La3NiGe2 (Pnma) | DFT (r2SCAN) | field gradient Vzz (Ni) 8.22 ×10²¹ V/m² | field gradient's asymmetry (Ni) 0.42 | quadrupole coupling size (Ni) 32.2 MHz | highest NQR line (Ni) 16.6 MHz
Cs$_2$AgCmI$_6$ (Fm$\bar{3}$m) | r2SCAN+rVV10 shifted to the HSE06 gap | refractive index at long wavelengths 1.97 | electronic permittivity 3.88 | refractive index at 589 nm 2.04 | Abbe number 20 | onset of direct absorption at 1 per μm 3.88 eV | calculated onset above band gap 0.60 eV